Computed values

According to PBEsol on r²SCAN geometries, one impact of a neutral 25 eV Ar atom on Si(111), with one H on each top Si atom, after 7.8 exchanges per nm² of H for Cl (incident along the normal, on a line that passes 1.72 Å from Cl 2.1 Å above the top and 1.72 Å from Si at the top, slab at 0 K, at the moment of the greatest force on the projectile) (remark: not checked against measurements; one trajectory, not a mean) has an E$_{pot}$ − E$_{pot}$(slab at rest, projectile at ∞) of 4.95 eV.